DFT results

At the HSE06 level, a C dangling bond (backed by three Si, a C adatom over a second-layer C) with added NH2 near the interface of SiO2 on the polar faces of 4H-SiC (0.4 Å into the amorphous SiO2 from interface 1, the Si face, (0001), of 4H-SiC against SiO2) (remark: one site in one model; the site was built around H, so may be tight; a lower structure may be missing; the passivant also bonds to other atoms; the defect moves or rebonds away from this site; not checked against measurements) shows a dissociation energy into the defect plus a free NH2 radical (positive if bound), charge +1 conserved of 2.97 eV, a binding energy (positive if bound) relative to a free NH2 radical (Fermi level at the VBM of 4H-SiC) of 4.06 eV and a binding energy (positive if bound) relative to a free NH2 radical (Fermi level at mid-gap of 4H-SiC) of 2.97 eV.
At the r2SCAN level, the Si_2O≡Si• dangling bond with added NH2, near the Al2O3/Si(001) interface (d = 0.6 Å into Si, interface 2: lower Si(001)/Al2O3) (remark: one site in one model; the site was built around H, so may be tight; a lower structure may be missing; the passivant also bonds to other atoms; not checked against measurements) shows a dissociation energy into the defect plus a free NH2 radical (positive if bound), charge 0 conserved of 4.39 eV, a binding energy (positive if bound) relative to a free NH2 radical, Fermi level at the VBM of Si of 4.39 eV, an energy released on binding a free NH2 radical, Fermi level at the middle of the Si band gap of 4.29 eV and a binding energy (positive if bound) relative to a free NH2 radical, Fermi level at the CBM of Si of 3.91 eV.
According to HISS, a Si dangling bond (backed by two Si and one O) with added NH2 near the interface of La-doped HfO2/SiO2 on Si(001) (d = 0.4 Å into Si, interface 4: lower Si(001)/SiO2) (remark: one site in one model; the site was built around H, so may be tight; a lower structure may be missing; its depth differs with its charge; not checked against measurements) has a dissociation energy into the defect plus a free NH2 radical (positive if bound), charge 0 conserved of 4.46 eV, a binding energy (positive if bound) relative to a free NH2 radical, Fermi level at the VBM of Si of 4.08 eV, an energy released on binding a free NH2 radical, Fermi level at the middle of the Si band gap of 4.46 eV and a binding energy (positive if bound) relative to a free NH2 radical, Fermi level at the CBM of Si of 4.46 eV.
At the r2SCAN level, a near-interface Ga dangling bond (3 × N back bonds) with NH2 added, SiO2 on polar Al0.25Ga0.75N faces (in Al0.25Ga0.75N, 0.6 Å from the metal-polar Al0.25Ga0.75N(0001)/SiO2 interface (no. 1)) (remark: one site in one model; the site was built around H, so may be tight; a lower structure may be missing; its depth differs with its charge; not checked against measurements) shows a dissociation energy into the defect plus a free NH2 radical (positive if bound), charge +1 conserved of 1.41 eV.
At the HISS level, a C dangling bond (backed by three Si) with added NH2 near the interface of Al2O3 on 4H-SiC(0001) (1.1 Å inside 4H-SiC from interface 2, Al2O3/4H-SiC on the (000-1) C face) (remark: one site in one model; the site was built around H, so may be tight; a lower structure may be missing; the passivant also bonds to other atoms; its depth differs with its charge; not checked against measurements) shows a dissociation energy into the defect plus a free NH2 radical (positive if bound), charge 0 conserved of 2.21 eV, a binding energy (positive if bound) relative to a free NH2 radical (Fermi level at the VBM of 4H-SiC) of 2.21 eV, a binding energy (positive if bound) relative to a free NH2 radical (Fermi level at mid-gap of 4H-SiC) of 2.08 eV and a binding energy (positive if bound) relative to a free NH2 radical (Fermi level at the CBM of 4H-SiC) of 0.25 eV.